Computed values

Crystal, Symmetry, Functional, Calculated band gap [eV]
InMnNa₂Se₄, P2/m, r2SCAN, 0.00
AgAu₃Cu₄, I4/mmm, r2SCAN, 0.00
Rb4RhSbCl12, P4/mmm, r2SCAN+rVV10, 0.11
CaISeTl, R3m, HSE06, 2.76
InO₅SrTa, C2/c, HSE06, 4.36
InO₆V₂, C2, HSE06, 1.97
AuFe₂Y₆, Immm, r2SCAN, 0.00
Ni₇Ti, Fm3̄m, r2SCAN, 0.00
ScW₂, P6₃/mmc, r2SCAN, 0.00
F₆FrInNi, Imma, HSE06, 4.73
H₂IK₃, P3̄m1, HSE06, 4.52
O₈P₂W, C2/m, GW (G₀W₀@r2SCAN), 4.78
AgSc₂Si₂, P4/mbm, r2SCAN, 0.00
HgNi₂S₃, P3̄m1, HSE06, 0.00
CrGaPt, Cm, HSE06, 0.00
CCa₂I, P2/m, r2SCAN+rVV10, 0.00